r²SCAN predicts that monoclinic Ba3Sn4Ge2 (barium tin germanide) (C2/m) has a CIE L* of 75, an a* of 0.00, a b* coordinate in CIELAB colour space of -2 and a chroma C* of 2.

r²SCAN+rVV10 predicts that trigonal YScTe2 (yttrium scandium telluride) (P-3m1) has a Te 5p-band center vs. EF (occupied states) of -4.44 eV.